Calculated properties

* monoclinic Pd8Pt2Zn (space group C2/m, #12): r2SCAN modulus of elasticity in shear 54.2 GPa, E 149 GPa, Poisson's ratio 0.37, volumetric mass density 13.3 g/cm³, bulk modulus (K) 194 GPa, universal anisotropy factor AU 1.3
* CsAsTeO6 (space group P312): r2SCAN conduction-band density-of-states effective mass 0.56 m_0, NC (300 K) 1.1e+19 cm^-3, energy difference between the first and second conduction bands 2.20 eV, effective hole mass 6.0 m_0, hole DOS mass mdh 7.1 m_0, effective density of states for holes at room temperature 4.8e+20 cm^-3
* monoclinic MgV4O10 (space group Pm, #6): r2SCAN+U b-axis hole effective mass 3.7 m_0
* Ti3O2 (space group R-3c): r2SCAN (remark: metallic, and in good metals electrons carry most of the heat) Wiedemann–Franz electronic thermal conductivity at room temperature 10 W m⁻¹ K⁻¹, Pugh ratio (K/G) 1.80, longitudinal wave speed cL 8.46 km s⁻¹, shear wave velocity 4.78 km s⁻¹, mean sound velocity vm 5.32 km s⁻¹, Debye temperature (ΘD) 710 K, κ_min 2.0 W m⁻¹ K⁻¹
* orthorhombic Pd3CrO6 (space group Cmmm, #65): r2SCAN theoretical Eg 0.00 eV
* triclinic C36H26Cd2Cl4N8 (space group P-1, #2): r2SCAN+rVV10 nearest-neighbour C–H distance 1.08 Å, nearest-neighbour C–N distance 1.33 Å, nearest-neighbour Cd–N distance 2.29 Å, nearest-neighbour Cd–Cl distance 2.46 Å
* trigonal SrMgHgF6 (space group P-31c, #163): r2SCAN shifted to the HSE06 gap threshold energy for direct absorption of 1 per micrometer 5.91 eV, theoretical blueshift of the absorption onset from the bandgap 0.75 eV, threshold energy for direct absorption of 10 per micrometer 6.77 eV, direct contribution to the absorption coefficient at 589 nm 0.00 per μm, η_max of an ideal 0.5 μm thick solar cell (direct transitions only) 0.0 %
* tetragonal VMoO5 (space group P4/n, #85): r2SCAN+U+rVV10 C11 137 GPa, C12 -12.2 GPa, C13 23.7 GPa, C33 36.4 GPa, C44 37.8 GPa, C66 44.7 GPa
* orthorhombic KNb5O13 (space group Pbcm, #57): r2SCAN average net Bader charge per K atom 0.90 e, average net Bader charge per Nb atom 2.89 e, average net Bader charge per O atom -1.18 e
* triclinic ZrI2 (space group P-1, #2): HSE06 theoretical Eg 1.07 eV; vs observed: ZrI2 (α (β-MoTe2 type), P21/m): band gap = 0.1 eV (approximate, electrical)
* Mg2Ir2Al (space group Immm): r2SCAN principal EFG component Vzz at the Mg site -1.77 ×10²¹ V/m², magnesium electric field gradient (EFG) asymmetry parameter 0.32, size of the Mg NMR quadrupolar coupling CQ 8.52 MHz, maximum magnesium nuclear quadrupole resonance (NQR) frequency 2.51 MHz, principal EFG component Vzz at the Al site 6.66 ×10²¹ V/m², aluminum electric field gradient (EFG) asymmetry parameter 0.55
* rhombohedral Sc7GaI12 (space group R-3, #148): r2SCAN+rVV10 average net Bader charge per Sc atom 1.56 e, average net Bader charge per Ga atom -2.33 e, average net Bader charge per I atom -0.72 e
* triclinic K3Gd(C2O4)3·3H2O (space group P-1, #2): HSE06 theoretical Eg 4.91 eV
* tetragonal Zn2Ga (space group I4/mmm, #139): r2SCAN density of states at the Fermi energy 0.22 per eV per atom
* orthorhombic MgRhSb (space group Pnma, #62): r2SCAN interband ε2 at 3 eV 12, interband ε2 at 5 eV 7.7
* trigonal AgAsF6 (space group P-31c, #163): r2SCAN mn* parallel to the (001) plane 0.64 m_0, me* along c 0.59 m_0
* Y6Ge2AsTe3 (space group C2/m): r2SCAN+rVV10 density of states at the Fermi level with spin-orbit coupling 0.20 per eV per atom
* rhombohedral Ni6PdPt12 (space group R-3, #148): r2SCAN plasma energy 3.35 eV, square root of the mean-square Fermi velocity 2.32 ×10⁵ m/s, figure of merit ρ0λ 12.8 ×10⁻¹⁶ Ω m², plasma frequency along the direction where it is lowest 3.26 eV, maximum Drude plasma frequency 3.54 eV, resistivity × MFP along the best axis 12.7 ×10⁻¹⁶ Ω m²
* KBiMo2O8 (space group P-3m1): r2SCAN hole effective mass in the ab plane 2.0 m_0, mh* (∥ c) 32 m_0
* Y2GaP (space group Cmcm): r2SCAN ΔHf -1.31 eV per atom
* tetragonal Mg2Cu5Zn (space group P4/mmm, #123): r2SCAN interband ε2 at 0.5 eV 60, interband ε2 at 0.75 eV 14, interband ε2 at 1 eV 5.6, interband ε2 at 1.25 eV 2.7, interband ε2 at 1.5 eV 1.6, interband ε2 at 2 eV 1.1
* LaZrBi3 (space group Pbcm): r2SCAN+rVV10 bismuth 6s band centre (filled states only, Fermi level at zero) -10.75 eV, 6p-projected electron count per Bi site in the occupied bands 3.4, bismuth 6p band centre (filled states only, Fermi level at zero) -2.34 eV
* monoclinic Y3Co2In3 (space group C2/m, #12): r2SCAN largest spin magnetic moment in an atom-centered sphere 1.57 μ_B
* tetragonal CaSnSi4O10 (space group P4/ncc, #130): r2SCAN volume 13.7 A^3/atom
* tetragonal VMo5Si2 (space group P-4m2, #115): r2SCAN density of states at the Fermi energy 0.48 per eV per atom
* NpHfS4 (space group C2/m): r2SCAN+rVV10 nearest-neighbour Hf–S distance 2.53 Å, nearest-neighbour Np–S distance 2.69 Å
* BaZnAm2S5 (space group I4/mcm): r2SCAN theoretical Eg^SOC 0.00 eV
* tetragonal YSc3Ir4 (space group P4/mmm, #123): r2SCAN Fermi-level DOS projected onto Y 4d orbitals (per eV per Y atom) 0.11, Fermi-level DOS projected onto Sc 3d orbitals (per eV per Sc atom) 0.12, Fermi-level DOS projected onto Ir 5d orbitals (per eV per Ir atom) 0.33
* rhombohedral SnTaV3O12 (space group R3c, #161): r2SCAN mn* parallel to the (001) plane 4.2 m_0, me* along c 1.5 m_0
* Ba2AgZrTe5 (space group Cmc21): r2SCAN+rVV10 product of resistivity and electron mean free path along the least favourable axis 174 ×10⁻¹⁶ Ω m²
* orthorhombic LaIrAl (space group Pnma, #62): r2SCAN interband ε2 at 0.5 eV 50, interband ε2 at 0.75 eV 24, interband ε2 at 1 eV 19, interband ε2 at 1.25 eV 21, interband ε2 at 1.5 eV 22, interband ε2 at 2 eV 19
* hexagonal Ca2NiZn2P3 (space group P6_3/mmc, #194): r2SCAN principal EFG component Vzz at the Ca site -0.72 ×10²¹ V/m², calcium electric field gradient (EFG) asymmetry parameter 0.00, size of the Ca NMR quadrupolar coupling CQ 0.715 MHz, maximum calcium nuclear quadrupole resonance (NQR) frequency 0.153 MHz, principal EFG component Vzz at the Zn site 2.42 ×10²¹ V/m², zinc electric field gradient (EFG) asymmetry parameter 0.00